Computed values

1. clean (0001) surface of ruthenium, reaction Zr(NMe2)4 → C8H23N4Zr* + H* (by C-H scission; Zr(NMe2)4 = tetrakis(dimethylamido)zirconium), 1.01 nm² cell, gas at 10 Pa: transition-state theory on rev-vdW-DF2//r2SCAN+rVV10 (remark: this method missed its lab check on sticking probabilities; crowded by its periodic images) log10(r_net / s⁻¹) per site at 150 °C, competing reactions neglected 4.2, log10(r_net / s⁻¹) per site at 250 °C, competing reactions neglected 4.1, log10(r_net / s⁻¹) per site at 350 °C, competing reactions neglected 4.1, log10(r_net / s⁻¹) per site at 450 °C, competing reactions neglected 4.1
2. SiOCH model surface of methylated a-SiO2 (2.8 Si-CH3/nm², 1.4 OH/nm²), reaction O-H* + SiMe(NMe2)3 → O-SiMe(NMe2)2* + HNMe2 (SiMe(NMe2)3 = tris(dimethylamino)(methyl)silane), 1.45 nm² cell, gas at 10 Pa: transition-state theory on HSE06-D3(BJ)//r2SCAN+rVV10 (remark: r2SCAN+rVV10 missed its lab check on sticking probabilities; one patch of a glass that a learned potential made; the slab may have a lower form) log10(r_net / s⁻¹) per site at 150 °C, competing reactions neglected -2.1, log10(r_net / s⁻¹) per site at 250 °C, competing reactions neglected -2.4, log10(r_net / s⁻¹) per site at 350 °C, competing reactions neglected -2.6, log10(r_net / s⁻¹) per site at 450 °C, competing reactions neglected -2.8
3. clean (110) surface of molybdenum, reaction Mo(cht)(CO)3 → Mo(cht)(CO)2* + CO* (Mo(cht)(CO)3 = tricarbonyl(cycloheptatriene)molybdenum) at a full inhibitor layer of (dimethylamino)trimethylsilane (bound by SiMe3(NMe2) → SiC5H14N* + ½ H2; 2.0 per nm²), less one molecule per cell,, 1.54 nm² cell, gas at 10 Pa: transition-state theory on rev-vdW-DF2//r2SCAN+rVV10 (remark: not checked against measurements; from a constrained structure, not a true saddle; the product can fall back, so it assumes a further step that takes 1 s; with estimated vibrations) log10(r_net / s⁻¹) per site at 150 °C, competing reactions neglected 1.4, log10(r_net / s⁻¹) per site at 250 °C, competing reactions neglected 1.2, log10(r_net / s⁻¹) per site at 350 °C, competing reactions neglected 1.1
4. amorphous Al2O3 with 7.2 OH per nm², reaction O-H* + Mo(MeCp)(CO)2(NO) → O-Mo(CO)2(NO)* + MeCpH (Mo(MeCp)(CO)2(NO) = dicarbonyl(methylcyclopentadienyl)(nitrosyl)molybdenum) at a full inhibitor layer of aniline (bound by aniline + OH* → C6H6N* + H2O; 4.5 per nm²), less one molecule per cell,, 1.11 nm² cell, gas at 10 Pa: transition-state theory on r2SCAN+rVV10 (remark: not checked against measurements; from a constrained structure, not a true saddle; one patch of a glass that a learned potential made; the final products' energy is unknown; the slab has a lower form; with estimated vibrations) log10(r_net / s⁻¹) per site at 150 °C, competing reactions neglected -51.6, log10(r_net / s⁻¹) per site at 250 °C, competing reactions neglected -42.2, log10(r_net / s⁻¹) per site at 350 °C, competing reactions neglected -35.7
5. amorphous HfO2 with 6.7 OH per nm², reaction Hf(NEtMe)4 → HfC12H32N4(H)* (in which the surface's O-H bond parts, with what it took from the surface in brackets; Hf(NEtMe)4 = tetrakis(ethylmethylamido)hafnium) at a full inhibitor layer of butanethiol (bound by BuSH + OH* → C4H9S* + H2O; 3.3 per nm²), 1.19 nm² cell, gas at 10 Pa: transition-state theory on rev-vdW-DF2//r2SCAN+rVV10 (remark: not checked against measurements; from a constrained structure, not a true saddle; one patch of a glass that a learned potential made; the product can fall back, so it assumes a further step that takes 1 s; the top may be a constrained point on the way into the layer; with estimated vibrations) log10(r_net / s⁻¹) per site at 150 °C, competing reactions neglected -7.8, log10(r_net / s⁻¹) per site at 250 °C, competing reactions neglected -9.7, log10(r_net / s⁻¹) per site at 350 °C, competing reactions neglected -11.4
6. clean (100) surface of TiN, reaction Mo(PhEt)2 → Mo(PhEt)* + PhEt* (Mo(PhEt)2 = bis(ethylbenzene)molybdenum) at a full inhibitor layer of 3-hexyne (bound by hexyne → C6H9* + ½ H2; 2.8 per nm²), less one molecule per cell,, 1.78 nm² cell, gas at 10 Pa: transition-state theory on optB88-vdW//r2SCAN+rVV10 (remark: not checked against measurements; a by-product's leaving isn't counted; a structure isn't fully relaxed; from a constrained structure, not a true saddle; other bonds change too; the inhibitors move aside, over an unknown barrier; with estimated vibrations) log10(r_net / s⁻¹) per site at 150 °C, competing reactions neglected -7.7, log10(r_net / s⁻¹) per site at 250 °C, competing reactions neglected -6.6, log10(r_net / s⁻¹) per site at 350 °C, competing reactions neglected -5.8
7. clean (110) surface of tungsten, reaction [C2H3O2]* + Mo(PhEt)2 → [C2H3O2]Mo(PhEt)* + PhEt (Mo(PhEt)2 = bis(ethylbenzene)molybdenum) at a full inhibitor layer of acetic acid (bound by AcOH → C2H3O2* + ½ H2; 7.4 per nm²), less one molecule per cell,, 1.48 nm² cell, gas at 10 Pa: transition-state theory on rev-vdW-DF2//r2SCAN+rVV10 (remark: not checked against measurements; from a constrained structure, not a true saddle; the top may be a constrained point on the way into the layer; the true top may be higher; with estimated vibrations) log10(r_net / s⁻¹) per site at 150 °C, competing reactions neglected -36.2, log10(r_net / s⁻¹) per site at 250 °C, competing reactions neglected -29.8, log10(r_net / s⁻¹) per site at 350 °C, competing reactions neglected -25.5
8. a-WO3 surface (4.1 OH nm⁻²) representing the native oxide of tungsten, reaction O-H* + HfCl4 → O-HfCl3* + HCl at a full inhibitor layer of acetic acid (bound by AcOH + OH* → C2H3O2* + H2O; 3.4 per nm²), 1.46 nm² cell, gas at 10 Pa: transition-state theory on rev-vdW-DF2//r2SCAN+rVV10 (remark: not checked against measurements; from a constrained structure, not a true saddle; one patch of a glass that a learned potential made; with estimated vibrations) log10(r_net / s⁻¹) per site at 150 °C, competing reactions neglected -6.4, log10(r_net / s⁻¹) per site at 250 °C, competing reactions neglected -5.3, log10(r_net / s⁻¹) per site at 350 °C, competing reactions neglected -4.6
9. a-Si3N4 surface bearing 4.3 NH2 groups and 4.3 NH groups per nm², reaction N-H* + MoCl5 → N-MoCl4* + HCl at a full inhibitor layer of acetic acid (bound by AcOH + NH2* → C2H3O2* + NH3; 4.3 per nm²), less one molecule per cell,, 1.16 nm² cell, gas at 10 Pa: transition-state theory on optB88-vdW//r2SCAN+rVV10 (remark: not checked against measurements; a higher saddle may lie on the way; from a constrained structure, not a true saddle; its edge-sharing tetrahedra may be unusually reactive; one patch of a glass that a learned potential made; the by-product is still bonded; the slab has a lower form; with estimated vibrations) log10(r_net / s⁻¹) per site at 250 °C, competing reactions neglected 4.1, log10(r_net / s⁻¹) per site at 400 °C, competing reactions neglected 3.9, log10(r_net / s⁻¹) per site at 550 °C, competing reactions neglected 3.1
10. bare C54-TiSi2(001), reaction Hf(NMe2)4 → Hf(NMe2)3* + NMe2* (Hf(NMe2)4 = tetrakis(dimethylamido)hafnium) at a full inhibitor layer of pyridine (bound by pyridine → C5H4N* + H*; 3.8 per nm²), 1.57 nm² cell, gas at 10 Pa: transition-state theory on rev-vdW-DF2//r2SCAN+rVV10 (remark: not checked against measurements; an unconfirmed saddle; the inhibitors move aside, over an unknown barrier; the product can fall back, so it assumes a further step that takes 1 s; the slab has a lower form; with estimated vibrations) log10(r_net / s⁻¹) per site at 150 °C, competing reactions neglected -33.6, log10(r_net / s⁻¹) per site at 250 °C, competing reactions neglected -29.4, log10(r_net / s⁻¹) per site at 350 °C, competing reactions neglected -27.7
11. clean (111) surface of copper, reaction Hf(NMe2)4 → C8H23HfN4* + H* (by C-H scission; Hf(NMe2)4 = tetrakis(dimethylamido)hafnium) at a full inhibitor layer of ethanol (bound by EtOH → C2H5O* + ½ H2; 4.7 per nm²), 1.48 nm² cell, gas at 10 Pa: transition-state theory on r2SCAN+rVV10 (remark: not checked against measurements; a product has no bond to the surface, and might desorb; assumes that the H is carried off; no saddle was found; the inhibitors move aside, over an unknown barrier; the products lie above the transition state; with estimated vibrations) log10(r_net / s⁻¹) per site at 150 °C, competing reactions neglected -14.1, log10(r_net / s⁻¹) per site at 250 °C, competing reactions neglected -12.4, log10(r_net / s⁻¹) per site at 350 °C, competing reactions neglected -11.2
12. hydroxylated m-ZrO2(-111) with 4.5 × 10¹⁴ bridging OH/cm², reaction O-H* + HfCp2Cl2 → O-Hf(C5H5)Cl2* + CpH (HfCp2Cl2 = dichlorobis(cyclopentadienyl)hafnium), 1.33 nm² cell, gas at 10 Pa: transition-state theory on HSE06-D3(BJ)//r2SCAN+rVV10 (remark: r2SCAN+rVV10 missed its lab check on sticking probabilities; a higher saddle may lie on the way; a lower path may exist; includes a rearrangement of the surface; other bonds change too; with estimated vibrations) log10(r_net / s⁻¹) per site at 150 °C, competing reactions neglected -0.8, log10(r_net / s⁻¹) per site at 250 °C, competing reactions neglected 1.7, log10(r_net / s⁻¹) per site at 350 °C, competing reactions neglected 3.3, log10(r_net / s⁻¹) per site at 450 °C, competing reactions neglected 3.4
13. non-crystalline Ta2O5 with 4.7 surface OH groups per square nanometer, reaction Ru(EtCp)(dmpd) → Ru(EtCp)* + dmpd* (Ru(EtCp)(dmpd) = (2,4-dimethylpentadienyl)(ethylcyclopentadienyl)ruthenium), 1.27 nm² cell, gas at 10 Pa: transition-state theory on ωB97M-V//r2SCAN+rVV10 (remark: r2SCAN+rVV10 missed its lab check on sticking probabilities; a lower path may exist; one patch of a glass that a learned potential made; the product can fall back, so it assumes a further step that takes 1 s; the slab has a lower form; with estimated vibrations) log10(r_net / s⁻¹) per site at 150 °C, competing reactions neglected -30.6, log10(r_net / s⁻¹) per site at 250 °C, competing reactions neglected -25.3, log10(r_net / s⁻¹) per site at 350 °C, competing reactions neglected -23.4, log10(r_net / s⁻¹) per site at 450 °C, competing reactions neglected -22.1
14. H-terminated Si(100)-(2×1), one H per surface dimer atom, reaction Si-H* + Ru(EtCp)(dmpd) → Si-Ru(dmpd)* + EtCpH (with further changes of bonds; Ru(EtCp)(dmpd) = (2,4-dimethylpentadienyl)(ethylcyclopentadienyl)ruthenium), 1.18 nm² cell, gas at 10 Pa: transition-state theory on r2SCAN+rVV10 (remark: this method missed its lab check on sticking probabilities; a lower path may exist; crowded by its periodic images; other bonds change too; the saddle covers only part of the step; with estimated vibrations) log10(r_net / s⁻¹) per site at 150 °C, competing reactions neglected -13.1, log10(r_net / s⁻¹) per site at 250 °C, competing reactions neglected -10.8, log10(r_net / s⁻¹) per site at 350 °C, competing reactions neglected -9.1, log10(r_net / s⁻¹) per site at 450 °C, competing reactions neglected -7.9
15. amorphous TiO2 with 4.1 OH per nm², reaction O-H* + Hf(MeCp)2Me(OMe) → O-Hf(MeCp)2(OMe)* + CH4 (Hf(MeCp)2Me(OMe) = methoxo(methyl)bis(methylcyclopentadienyl)hafnium), 1.46 nm² cell, gas at 10 Pa: transition-state theory on HSE06-D3(BJ)//r2SCAN+rVV10 (remark: r2SCAN+rVV10 missed its lab check on sticking probabilities; one patch of a glass that a learned potential made) log10(r_net / s⁻¹) per site at 150 °C, competing reactions neglected 4.1, log10(r_net / s⁻¹) per site at 250 °C, competing reactions neglected 4.1, log10(r_net / s⁻¹) per site at 350 °C, competing reactions neglected 4.0, log10(r_net / s⁻¹) per site at 450 °C, competing reactions neglected 3.7
16. clean (0001) surface of cobalt, reaction Ru(EtCp)2 → C14H17Ru* + H* (by C-H scission; Ru(EtCp)2 = bis(ethylcyclopentadienyl)ruthenium) at a full inhibitor layer of 3-hexyne (bound by hexyne → C6H9* + ½ H2; 3.4 per nm²), less one molecule per cell,, 1.47 nm² cell, gas at 10 Pa: transition-state theory on optB88-vdW//r2SCAN+rVV10 (remark: not checked against measurements; assumes that the H is carried off; with estimated vibrations) log10(r_net / s⁻¹) per site at 150 °C, competing reactions neglected -0.9, log10(r_net / s⁻¹) per site at 250 °C, competing reactions neglected -1.0, log10(r_net / s⁻¹) per site at 350 °C, competing reactions neglected -1.0